When YNi₄B in P6/mmm is calculated with PBEsol + Boltzmann transport (remark: the same calculation in r2SCAN missed its lab check), the phonon-limited electron mean free path at 295 K along the a axis, calculated as ρλ divided by the phonon-limited resistivity is 8.36 nm, the λc at 295 K, electron mean free path from (ρλ)_c/ρph,c is 9.36 nm, the a-axis electron mean free path at 295 K (current-weighted average) is 9.55 nm and the current-weighted average electronic mean free path in the c direction at 295 K is 10.1 nm.

When Cu2HfIn in Fm-3m is calculated with r2SCAN + Boltzmann transport (remark: this method missed its lab check), the electron mean free path λ at 295 K, from the ρλ product and the phonon-limited resistivity is 9.81 nm and the electronic mean free path at 295 K, weighted by contribution to the current is 10.0 nm.

We ran RPBE + Boltzmann transport on CrB-type VB in Cmcm (remark: the same calculation in r2SCAN missed its lab check) and found that its phonon-limited electron mean free path at 295 K along the a axis, calculated as ρλ divided by the phonon-limited resistivity is 13.0 nm, its EMFP at 295 K, ∥ b (ρλ product / phonon-limited resistivity) is 13.0 nm, its λc at 295 K, electron mean free path from (ρλ)_c/ρph,c is 12.8 nm, its a-axis electron mean free path at 295 K (current-weighted average) is 14.3 nm, its λe along b (current-weighted, T = 295 K) is 14.2 nm and its current-weighted average electronic mean free path in the c direction at 295 K is 13.8 nm.

We ran r2SCAN with spin–orbit coupling + Boltzmann transport on CrB-type HfAl in Cmcm (remark: the same calculation in r2SCAN missed its lab check) and found that its phonon-limited electron mean free path at 295 K along the a axis, calculated as ρλ divided by the phonon-limited resistivity is 4.78 nm, its EMFP at 295 K, ∥ b (ρλ product / phonon-limited resistivity) is 5.15 nm, its λc at 295 K, electron mean free path from (ρλ)_c/ρph,c is 5.71 nm, its a-axis electron mean free path at 295 K (current-weighted average) is 5.50 nm, its λe along b (current-weighted, T = 295 K) is 5.22 nm and its current-weighted average electronic mean free path in the c direction at 295 K is 6.07 nm.

We ran r2SCAN + Boltzmann transport on Mg2Cu in Fddd (with a the shortest axis and c the longest) (remark: this method missed its lab check) and found that its phonon-limited electron mean free path at 295 K along the a axis, calculated as ρλ divided by the phonon-limited resistivity is 22.9 nm, its EMFP at 295 K, ∥ b (ρλ product / phonon-limited resistivity) is 20.8 nm, its λc at 295 K, electron mean free path from (ρλ)_c/ρph,c is 23.2 nm, its a-axis electron mean free path at 295 K (current-weighted average) is 24.4 nm, its λe along b (current-weighted, T = 295 K) is 22.5 nm and its current-weighted average electronic mean free path in the c direction at 295 K is 25.2 nm.

When Au₂ScAl in Fm-3m is calculated with RPBE + Boltzmann transport (remark: the same calculation in r2SCAN missed its lab check; the phonons aren't converged; the lattice has imaginary phonons at 295 K in one or more functionals; the mean free path is too short for Boltzmann transport to be reliable), the electron mean free path λ at 295 K, from the ρλ product and the phonon-limited resistivity is 3.16 nm and the electronic mean free path at 295 K, weighted by contribution to the current is 3.51 nm.

When Pt7Cu in Fm-3m is calculated with r2SCAN + Boltzmann transport (remark: this method missed its lab check), the electron mean free path λ at 295 K, from the ρλ product and the phonon-limited resistivity is 5.11 nm and the electronic mean free path at 295 K, weighted by contribution to the current is 6.55 nm.

We ran r2SCAN + Boltzmann transport on Pd₅AgP in P4/mmm (remark: this method missed its lab check) and found that its phonon-limited electron mean free path at 295 K along the a axis, calculated as ρλ divided by the phonon-limited resistivity is 14.7 nm, its λc at 295 K, electron mean free path from (ρλ)_c/ρph,c is 12.2 nm, its a-axis electron mean free path at 295 K (current-weighted average) is 15.8 nm and its current-weighted average electronic mean free path in the c direction at 295 K is 13.3 nm.

When LiPt₇ in Fm-3m is calculated with r2SCAN + Boltzmann transport (remark: this method missed its lab check), the electron mean free path λ at 295 K, from the ρλ product and the phonon-limited resistivity is 4.85 nm and the electronic mean free path at 295 K, weighted by contribution to the current is 5.97 nm.

When η2-CuAl in C2/m is calculated with RPBE + Boltzmann transport (remark: the same calculation in r2SCAN missed its lab check), the electron MFP at 295 K from the ρλ product and phonon-limited resistivity (ρλ/ρ), xx, along a is 22.3 nm, the mean free path λ = ρλ/ρph at 295 K, yy component along b is 24.2 nm, the zz component of the electron MFP at 295 K from the ρλ product over the phonon-limited resistivity is 22.0 nm, the current-weighted electron mean free path at 295 K, xx, along a is 24.1 nm, the electron MFP weighted by current contribution, yy component along b, T = 295 K is 25.0 nm and the ⟨λ⟩_zz at 295 K, current-weighted is 23.8 nm.

When SrAg₅ in P6/mmm is calculated with PBEsol + Boltzmann transport (remark: the same calculation in r2SCAN missed its lab check), the phonon-limited electron mean free path at 295 K along the a axis, calculated as ρλ divided by the phonon-limited resistivity is 16.7 nm, the λc at 295 K, electron mean free path from (ρλ)_c/ρph,c is 18.6 nm, the a-axis electron mean free path at 295 K (current-weighted average) is 18.1 nm and the current-weighted average electronic mean free path in the c direction at 295 K is 18.7 nm.

We ran PBEsol + Boltzmann transport on A15 Mo3Ge in Pm-3n (remark: the same calculation in r2SCAN missed its lab check) and found that its electron mean free path λ at 295 K, from the ρλ product and the phonon-limited resistivity is 6.42 nm and its electronic mean free path at 295 K, weighted by contribution to the current is 6.65 nm.

We ran RPBE + Boltzmann transport on CuAu-type MgIn (remark: the same calculation in r2SCAN missed its lab check) and found that its phonon-limited electron mean free path at 295 K along the a axis, calculated as ρλ divided by the phonon-limited resistivity is 13.5 nm, its λc at 295 K, electron mean free path from (ρλ)_c/ρph,c is 12.3 nm, its a-axis electron mean free path at 295 K (current-weighted average) is 14.0 nm and its current-weighted average electronic mean free path in the c direction at 295 K is 12.8 nm.

We ran PBEsol + Boltzmann transport on MoPt in Pmma (remark: the same calculation in r2SCAN missed its lab check) and found that its phonon-limited electron mean free path at 295 K along the a axis, calculated as ρλ divided by the phonon-limited resistivity is 4.42 nm, its EMFP at 295 K, ∥ b (ρλ product / phonon-limited resistivity) is 4.59 nm, its λc at 295 K, electron mean free path from (ρλ)_c/ρph,c is 4.38 nm, its a-axis electron mean free path at 295 K (current-weighted average) is 5.21 nm, its λe along b (current-weighted, T = 295 K) is 5.85 nm and its current-weighted average electronic mean free path in the c direction at 295 K is 5.57 nm.

When PdAl in P213 is calculated with PBEsol + Boltzmann transport (remark: the same calculation in r2SCAN missed its lab check), the electron mean free path λ at 295 K, from the ρλ product and the phonon-limited resistivity is 14.0 nm and the electronic mean free path at 295 K, weighted by contribution to the current is 15.7 nm.

When NiAs-type NiBi in P6₃/mmc is calculated with r2SCAN with spin–orbit coupling + Boltzmann transport (remark: the same calculation in r2SCAN missed its lab check), the phonon-limited electron mean free path at 295 K along the a axis, calculated as ρλ divided by the phonon-limited resistivity is 7.50 nm, the λc at 295 K, electron mean free path from (ρλ)_c/ρph,c is 7.04 nm, the a-axis electron mean free path at 295 K (current-weighted average) is 8.56 nm and the current-weighted average electronic mean free path in the c direction at 295 K is 8.65 nm.